Calculated properties

hybrid DFT (HSE06) gives the (1 1 0) face of B2NP (Pmc2_1, #26) (7.5 Å film) a mean NN distance of 1.611 Å, a slab thickness between the outermost nuclei of 6.333 Å and a minimum atomic pair distance r_min of 1.412 Å.
DFT (r2SCAN) gives the (001) surface of Y2C (Fd-3m) (7.7 Å film) a mean NN distance of 2.407 Å, a slab thickness between the outermost nuclei of 5.298 Å and a minimum atomic pair distance r_min of 2.387 Å.
DFT (r2SCAN) predicts that the (10-10) face of As2RhSc6 (P-62m, #189) (19.0 Å film) has a mean NN distance of 2.747 Å, a slab thickness between the outermost nuclei of 17.52 Å and a minimum atomic pair distance r_min of 2.570 Å.
DFT (r2SCAN) predicts that the (0 0 1) face of Ga2GePd8 (Immm, #71) (11.4 Å film) has a mean NN distance of 2.544 Å, a slab thickness between the outermost nuclei of 9.922 Å and a minimum atomic pair distance r_min of 2.512 Å.
DFT (r2SCAN) predicts that the (11-20) face of Ga3NPSb (P3m1, #156) (5.6 Å film) has a mean NN distance of 2.184 Å, a slab thickness between the outermost nuclei of 4.959 Å and a minimum atomic pair distance r_min of 1.873 Å.
DFT (r2SCAN) predicts that the (11-20) face of SeTi (P-6m2, #187) (10.1 Å film) has a mean NN distance of 2.558 Å, a slab thickness between the outermost nuclei of 9.106 Å and a minimum atomic pair distance r_min of 2.518 Å.
DFT-PBEsol gives a thin (010)-oriented layer of Al2Cu (about 8 Å thick ({110} on the underlying cubic axes), with Co for the outermost Cu) a mean NN distance of 2.422 Å, a geometric thickness (center to center of the outermost atoms) of 7.187 Å and a separation between a replacement atom and the closest atom in the rest of the thin film of 2.393 Å.
DFT (r2SCAN) predicts that the (0 1 0) face of InN3Sc2 (Pmmn, #59) (9.1 Å film) has a mean NN distance of 2.218 Å, a slab thickness between the outermost nuclei of 6.920 Å and a minimum atomic pair distance r_min of 2.167 Å.
DFT (r2SCAN) predicts that the (11-20) face of Au6GeSr (R-3m, #166) (17.1 Å film) has a mean NN distance of 2.636 Å, a slab thickness between the outermost nuclei of 16.13 Å and a minimum atomic pair distance r_min of 2.449 Å.
DFT (r2SCAN) gives the (10-11) surface of WMoRu6 (P-3m1) (8.3 Å film) a mean NN distance of 2.574 Å, a slab thickness between the outermost nuclei of 6.497 Å and a minimum atomic pair distance r_min of 2.473 Å.
DFT (r2SCAN) gives the (11-20) surface of HfV3C4 (R-3m) (7.5 Å film) a mean NN distance of 2.022 Å, a slab thickness between the outermost nuclei of 6.273 Å and a minimum atomic pair distance r_min of 1.919 Å.
DFT (r2SCAN) predicts that the (10-10) surface of KRhTe2 (P-3m1) (7.1 Å film) has a mean NN distance of 2.821 Å, a slab thickness between the outermost nuclei of 5.609 Å and a minimum atomic pair distance r_min of 2.598 Å.
DFT (r2SCAN) predicts that the (1 1 0) face of Al5TaTi4 (P4/mmm, #123) (4.0 Å film) has a mean NN distance of 2.723 Å, a slab thickness between the outermost nuclei of 1.980 Å and a minimum atomic pair distance r_min of 2.671 Å.
DFT (r2SCAN) predicts that the (1 0 0) face of BaCa2OSb2Sr (I4mm, #107) (9.6 Å film) has a mean NN distance of 2.742 Å, a slab thickness between the outermost nuclei of 7.743 Å and a minimum atomic pair distance r_min of 2.348 Å.
DFT (r2SCAN) gives the (11-20) face of AuC2SbTi4 (P-6m2, #187) (4.7 Å film) a mean NN distance of 2.231 Å, a slab thickness between the outermost nuclei of 4.057 Å and a minimum atomic pair distance r_min of 1.993 Å.
DFT (r2SCAN) gives the (0 1 0) face of Au4Cu5Zn (C2/m, #12) (7.7 Å film) a mean NN distance of 2.609 Å, a slab thickness between the outermost nuclei of 5.957 Å and a minimum atomic pair distance r_min of 2.576 Å.
DFT (r2SCAN) gives the (0 0 1) face of AgInSn3 (C2/m, #12) (5.8 Å film) a mean NN distance of 2.764 Å, a slab thickness between the outermost nuclei of 3.185 Å and a minimum atomic pair distance r_min of 2.693 Å.
r²SCAN+D3(BJ) gives a sheet of NbMo3S8 (Cm) (2 layers) a mean NN distance of 2.405 Å, a geometric thickness (center to center of the outermost atoms) of 9.160 Å and an average spacing between neighboring layers of 6.025 Å.
DFT (r2SCAN) predicts that the (1 1 0) face of Nb8Ni (I4/mmm, #139) (20.3 Å film) has a mean NN distance of 2.758 Å, a slab thickness between the outermost nuclei of 18.01 Å and a minimum atomic pair distance r_min of 2.680 Å.
hybrid DFT (HSE06) predicts that the (10-11) face of CaO3Ti (R-3, #148) (13.1 Å film) has a mean NN distance of 1.926 Å, a slab thickness between the outermost nuclei of 12.58 Å and a minimum atomic pair distance r_min of 1.738 Å.
DFT-PBEsol gives the (10-10) face of AsHfOs (P-62m, #189) (16.9 Å film) a mean NN distance of 2.555 Å, a slab thickness between the outermost nuclei of 15.50 Å and a minimum atomic pair distance r_min of 2.435 Å.
DFT (r2SCAN) gives the (110) surface of FeSi2 (P4/mmm) (7.6 Å film) a mean NN distance of 2.284 Å, a slab thickness between the outermost nuclei of 5.878 Å and a minimum atomic pair distance r_min of 2.251 Å.
DFT (r2SCAN) gives the (101) surface of W2Co (I4/mcm) (11.1 Å film) a mean NN distance of 2.453 Å, a slab thickness between the outermost nuclei of 9.523 Å and a minimum atomic pair distance r_min of 2.353 Å.
hybrid DFT (HSE06) predicts that the (1 0 0) face of Cd3S4Se2Zn3 (C2, #5) (12.1 Å film) has a mean NN distance of 2.393 Å, a slab thickness between the outermost nuclei of 10.80 Å and a minimum atomic pair distance r_min of 2.272 Å.
hybrid DFT (HSE06) predicts that the (0 1 0) face of MgTe3Zn2 (Cmc2_1, #36) (11.4 Å film) has a mean NN distance of 2.671 Å, a slab thickness between the outermost nuclei of 9.322 Å and a minimum atomic pair distance r_min of 2.656 Å.
DFT (r2SCAN) gives the (0 1 0) face of Fe2GaMn (Immm, #71) (10.0 Å film) a mean NN distance of 2.508 Å, a slab thickness between the outermost nuclei of 8.358 Å and a minimum atomic pair distance r_min of 2.424 Å.
DFT-PBEsol gives a thin (11-20)-oriented layer of Ag2AlBa (about 11 Å thick (on the ordered crystal's own axes), with Au for the outermost Ag) a mean NN distance of 2.795 Å, a geometric thickness (center to center of the outermost atoms) of 9.505 Å and a separation between a replacement atom and the closest atom in the rest of the thin film of 2.587 Å.
DFT (r2SCAN) gives the (0001) face of S4Ta3 (P6_3/m, #176) (8.3 Å film) a mean NN distance of 2.424 Å, a slab thickness between the outermost nuclei of 7.067 Å and a minimum atomic pair distance r_min of 2.301 Å.
DFT-PBEsol predicts that a thin (001)-oriented layer of CaF6In (about 13 Å thick, with Br for the outermost F) has a mean NN distance of 2.137 Å, a geometric thickness (center to center of the outermost atoms) of 14.04 Å and a separation between a replacement atom and the closest atom in the rest of the thin film of 2.756 Å.
DFT (r2SCAN) predicts that the (0 1 0) face of Pb3S2Se (C2/c, #15) (19.0 Å film) has a mean NN distance of 2.885 Å, a slab thickness between the outermost nuclei of 17.24 Å and a minimum atomic pair distance r_min of 2.776 Å.
DFT-PBEsol gives the (10-10) face of CoNb (P6_3/mmc, #194) (4.3 Å film) a mean NN distance of 2.459 Å, a slab thickness between the outermost nuclei of 2.934 Å and a minimum atomic pair distance r_min of 2.290 Å.
DFT-PBEsol predicts that a thin (100)-oriented layer of Co2Ge (about 7 Å thick, with Ni for the outermost Co) has a mean NN distance of 2.324 Å, a geometric thickness (center to center of the outermost atoms) of 6.520 Å and a separation between a replacement atom and the closest atom in the rest of the thin film of 2.327 Å.